We ran MACE-MPA-0 (machine-learned potential) on tetragonal Ga<sub>2</sub>Al<sub>2</sub>PSb<sub>3</sub> in P-4m2 (keeping the Ga<sub>2</sub>Al<sub>2</sub>AsSb<sub>3</sub> lattice) (remark: without LO-TO splitting) and found that its top optical phonon is 301 cm-1.
When ScGaAl2Se6 in R3 is calculated with MACE-MPA-0 (machine-learned potential) (remark: without LO-TO splitting), the top optical phonon is 270 cm-1.